At the DFT-PBEsol level, a (010) surface slab of Y7Pd2S2 (about 15 Å thick (on the ordered crystal's own axes), with La for the outermost Y) shows a mean distance to the nearest neighbour of 2.798 Å, a height between the outermost atoms of 13.60 Å and a distance from a replaced site to the nearest atom of the rest of the film of 2.756 Å. According to DFT-HSE06, Fe3Pt2Ni(100) surface (No. 12) (12.8 Å film) has a magnetic moment of 1.88 μB/atom. According to DFT-r2SCAN, Ti3C (No. 71) has a density of 4.413 g/cm³, a mean distance to the nearest neighbour of 2.096 Å, a lattice constant a of 3.086 Å, a lattice constant b of 4.176 Å, a lattice constant c of 9.087 Å and a mean distance from Ti to its 2 nearest neighbours of 2.098 Å. According to MACE-MPA-0 (machine-learned potential), ScHfPd4Pt2 (No. 115) has a volume of 16.3 Å³/atom. At the B3LYP level, S (No. 154) shows a calculated band gap of 3.42 eV. Measurements on S (Fddd) find a band gap of 2.5 eV. According to DFT-r2SCAN, ordered Ga0.6Al0.4P0.4Sb0.6 (No. 8) has a lattice constant a of 13.77 Å, a lattice constant b of 4.148 Å and a lattice constant c of 10.14 Å. According to DFT-r2SCAN, RbAuTe(11-20) surface (No. 194) (4.7 Å film) has a calculated smallest direct gap of 1.744 eV. According to DFT-r2SCAN, the (010) surface of NbNiGe (Pnma) (5.6 Å film) has a mean distance to the nearest neighbour of 2.417 Å, a distance between the film's outermost nuclei of 4.309 Å and a shortest distance between two atoms of 2.327 Å.